Calculated properties

Q: What does PBEsol give for a kink in the A-type step on the (111) surface of aluminum (Al) in Fm-3m, no. 225 (unreconstructed (15 13 23) stepped surface with a kink every 12.8 Å and 9.3 Å terraces, for the Al atom having 11 neighbors inside a 3.41 Å radius)?
A: The outward displacement from the bulk site (normal to the vicinal surface) is 0.06 Å and the mean change in its bond lengths from the bulk is 0.2 %.

Q: What does HSE06 ΔSCF on r²SCAN geometries give for the nearest metal to an H on metal at an O vacancy holding two H (charge +2) in amorphous oxide of Ga and Zn in the atomic ratio 2:1 (remark: not checked against measurements; a learned potential made the glass; without the cell's charged background, about 0.2 eV higher per unit of positive charge; most sites include a lasting rearrangement of the glass)?
A: The core-level Ga 2p binding-energy shift (relative to its element's mean in the defect-free film, mean over 7 sites where that is Ga) is 0.28 eV, the core-level Ga 2p binding-energy shift (relative to its element's mean in the defect-free film, lowest of 7 sites where that is Ga) is -0.10 eV, the core-level Ga 2p binding-energy shift (relative to its element's mean in the defect-free film, highest of 7 sites where that is Ga) is 0.78 eV, the core-level Ga 2p binding-energy shift (relative to its element's mean in the defect-free film, mean over the 4 sites where it's bonded to 3 O and 1 H) is 0.17 eV and the core-level Ga 2p binding-energy shift (relative to its element's mean in the defect-free film, mean over the 3 sites where it's bonded to 4 O and 1 H) is 0.43 eV.